- Li$_3$PdIn$_2$O$_6$ (C2/m, no. 12): r²SCAN minimum Pd–O interatomic distance 2.03 Å, minimum In–O interatomic distance 2.15 Å, minimum Li–O interatomic distance 2.16 Å
- Li$_4$TlBiO$_6$ (C2, no. 5): r²SCAN minimum Bi–O interatomic distance 2.10 Å, minimum Li–O interatomic distance 2.10 Å, minimum Tl–O interatomic distance 2.26 Å
- Ba$_2$ZnIn$_3$ (Cm, no. 8): r²SCAN minimum Zn–In interatomic distance 2.91 Å, minimum Ba–In interatomic distance 3.49 Å
- Bi3B5O12 (Pnma): r2SCAN+rVV10 minimum B–O interatomic distance 1.35 Å, minimum Bi–O interatomic distance 2.09 Å
- Ti$_2$Ni$_2$CuAl$_5$ (P4/mbm, no. 127): r²SCAN minimum Ni–Al interatomic distance 2.35 Å, minimum Ti–Ni interatomic distance 2.49 Å, minimum Cu–Al interatomic distance 2.65 Å
- KBaHg$_4$ (Imm2, no. 44): r²SCAN closest Hg–Hg contact distance 3.03 Å, minimum K–Hg interatomic distance 3.49 Å, minimum Ba–Hg interatomic distance 3.54 Å
- RbCu$_2$F$_4$ (C2/c, no. 15): r2SCAN+U minimum Cu–F interatomic distance 1.90 Å, minimum Rb–F interatomic distance 2.77 Å
- Ca$_3$Au$_2$Ga$_9$ (Immm, no. 71): r²SCAN closest Ga–Ga contact distance 2.53 Å, minimum Au–Ga interatomic distance 2.65 Å, minimum Ca–Ga interatomic distance 3.11 Å